When SiGe₅ in P2₁/m, #11 is calculated with GFN1-xTB (tight binding) (remark: without LO-TO splitting), the ω_max(Γ) is 315 cm⁻¹.
When C₁₄H₁₂Cl₆Si₂ in P1̄, #2 is calculated with DD-PBE0, the theoretical lowest direct bandgap is 6.833 eV.
When IrCo₂Nb in Fm3̄m, #225 is calculated with AM05+SOC, the DOS within ~0.2 eV of EF is 2.045 states/eV per atom, the maximum spin magnetic moment on a single atom is 1.027 μB and the highest atom-resolved orbital moment mL in absolute value is 0.139 μB.
We ran MACE-MPA-0 (machine-learned potential) on Mn4Fe3Ni in I4/mmm and found that its polycrystalline shear modulus in the Voigt-Reuss-Hill approximation is 81.36 GPa, its Young's modulus (Voigt–Reuss–Hill average) is 199.7 GPa, its C11 is 276.1 GPa, its C12 is -8.27 GPa, its C13 is 99.29 GPa and its C33 is 165.5 GPa.
We ran LDA on Au₄GeSb₃ in Pm3̄m, #221 (remark: doubtful: it includes the strain energy of another functional's geometry) and found that its formation energy from the elements is 0.00 eV atom⁻¹.
We ran RPA@r2SCAN on TiCuB in P-3m1 and found that its formation energy from the elements is -0.43 eV atom⁻¹.
When Cu₃Co in P4/nmm, #129 is calculated with PBEsol, the crystallographic density Dx is 9.325 g/cm^3, the average distance from each atom to its closest neighbor is 2.470 Å, the lattice parameter a is 2.505 Å, the cell length c is 14.16 Å and the mean distance between the copper site and the 12 closest atoms is 2.519 Å.
We ran r2SCAN on FeB₄ in Pnnm, #58 (+3% biaxial strain in the (001) plane, other dimensions held) and found that its average distance from each atom to its closest neighbor is 1.795 Å, its shortest B–neighbor distance in the first coordination shell is 1.735 Å and its largest B–ligand distance in the first coordination shell is 2.170 Å.
We ran r2SCAN+D3(BJ) on O in C2/m (at 4.5 GPa) (remark: doubtful) and found that its hole eff. mass (directional harmonic avg.) is 2.077 mₑ.
We ran HSE06+D3(BJ) on Zr₂I₅Br in Amm2, #38 and found that its average volume per atom is 34.9 A^3/atom.
When C10H16N2Se2 in P-1 (at 1 GPa) is calculated with vdW-DF2, the hole eff. mass (directional harmonic avg.) is 2.047 mₑ.
When GeSb₂Se₂Te₂ in R3̄m, #166 is calculated with mBEEF, the formation energy from the elements is 0.10 eV atom⁻¹.
When In₃NiCo₂ in P4/mmm, #123 is calculated with r2SCAN, the total magnetic moment per atom is 0.33 μ_B/atom.
When NbTaB₄ in P6/mmm, #191 is calculated with LDA, the theoretical VBM–CBM gap is 0.00 eV.
We ran MACE-MPA-0 (machine-learned potential) on FeCuBa₂O₃S in P4/nmm, #129 (-2.4% biaxial strain in the (100) plane) and found that its energy difference ΔE with respect to the unstrained lattice is 8.122 meV atom⁻¹ and its average of the two in-plane principal stresses (tension taken as positive) is -3.333 GPa.
When PdFe₄Mn₅ in P4/mmm, #123 is calculated with WC, the DOS within ~0.2 eV of EF is 1.085 states/eV per atom, the degree of spin polarisation around EF is 47.32 % and the maximum spin magnetic moment on a single atom is 2.956 μB.
We ran PBE0@PBE on SnSb₂O₆ in P3̄1m, #162 and found that its theoretical VBM–CBM gap is 2.60 eV.
When HfSn2S3Se3 in R3 is calculated with HSE06 (remark: doubtful: it includes the strain energy of another functional's geometry), the formation energy from the elements is -0.75 eV atom⁻¹.
When Na₂KP in Pmmn, #59 is calculated with PET-OMat-S (machine-learned potential), the polycrystalline shear modulus in the Voigt-Reuss-Hill approximation is 9.78 GPa, the Young's modulus (Voigt–Reuss–Hill average) is 24.26 GPa, the Poisson's ratio (Hill) is 0.241, the longitudinal acoustic velocity (polycrystalline average) is 4.133 km/s, the transverse sound velocity vt of the polycrystalline aggregate is 2.416 km/s and the Debye temperature from elastic wave velocities is 260.4 K.
We ran PBEsol on Mo₃W₂Nb₃ in Immm, #71 (-2% biaxial strain in the (001) plane) and found that its DOS within ~0.2 eV of EF is 0.476 states/eV per atom, its energy difference ΔE with respect to the unstrained lattice is 18.24 meV atom⁻¹ and its average of the two in-plane principal stresses (tension taken as positive) is -9.437 GPa.
We ran LDA on CoCu₂Nb in P4/mmm, #123 and found that its average volume per atom is 12.3 A^3/atom.
We ran r2SCAN+D4 on C2H8BrN in C2/m (on the lattice of C2H8IN) and found that its average electron effective mass is 0.88 mₑ.
We ran OFR2 on In2B2Sb3As in P3m1 and found that its DOS within ~0.2 eV of EF is 0.180 states/eV per atom.
When Al₅N₂PAs₂ in R3m, #160 (R3m order with 30% unlike pairs) is calculated with PBEsol, the average volume per atom is 16.9 A^3/atom.